We ran r2SCAN+D3(BJ) on a phosphorus dopant on a germanium site (P_Ge) in La2GeI2 (R-3m) (1-in-7 replacement) (remark: doubtful) and found that its net spin moment of the cell is 0.462 μB and its largest spin moment on one atom is 0.014 μB.